Calculated properties

formula & symmetry & functional & rate of change of the band gap with pressure [meV/GPa] & calculated ∂Eg/∂(ln V) [eV] & calculated change in the smallest direct energy gap per unit volumetric strain [eV] & bulk modulus [GPa] \\
\hline
AgScMo2O8 & P-3m1, No. 164 & DFT (r2SCAN) & -74.8 & 4.33 & 4.49 & 57.9 \\